Simulation summary

| formula | symmetry | case | theory | remark | result |
|---|---|---|---|---|---|
| monoclinic hafnium oxide | - | Mg–Y complex (Mg_Hf–Y_Hf) | HSE06 | the host may rearrange around Mg_Hf–Y_Hf(+2); the host may rearrange around Mg_Hf(+1); the host may rearrange around Y_Hf(+1) | binding energy (positive if they attract) (Mg_Hf(+1) + Y_Hf(+1) → Mg_Hf–Y_Hf(+2)) 0.78 eV |
| BaSi4O9 | P321 | P on Si's site, site 6g at 0.15 0.66 0.41, in the growth that favours it most | r2SCAN with HSE06 band edges | - | formation energy with Fermi level in mid gap 0.85 eV |
| beta-gallium oxide | C2/m | F–O complex (F_O–O_i) | HSE06 | F_O–O_i(-1) has rearranged away from the named sites | net spin moment (charge -1) 0 μB |
| strontium gallium tantalate (Sr2GaTaO6) | I4/m | (001) slab, terminated by Sr2O2 over GaTaO4, from the bulk band edges | HSE06 | - | ionization potential 4.96 eV |